We ran PBEsol+DMFT on BiPdSc in F4̄3m, No. 216 (on the lattice of LaPdBi) and found that its largest long-lived d-shell local moment in the paramagnetic state is 0.000 Bohr magnetons, its largest equal-time local magnetic moment of any d shell is 0.682 Bohr magnetons and its QP mass enhancement is 1.001.

When Cu₂NiSe₄Si in Fmm2, No. 42 is calculated with M06-SX, the largest atomic spin magnetic moment is 1.499 Bohr magnetons.

When AlGaLiZn₂ in I4̄m2, No. 119 is calculated with HSE06 (remark: doubtful: the cell is unstable against strain in DFT), the single-crystal elastic constant C11 is 37.26 GPa, the single-crystal elastic constant C12 is 82.96 GPa, the single-crystal elastic constant C13 is 30.19 GPa, the single-crystal elastic constant C33 is 125.5 GPa and the single-crystal elastic constant C44 is 19.46 GPa.

When MgO₂ (magnesium peroxide) in Pa3̄, No. 205 (-1.5% biaxial strain in the (001) plane) is calculated with LAK, the E_strain is 4.873 meV/atom and the average of the two in-plane principal stresses (tension taken as positive) is -5.018 GPa.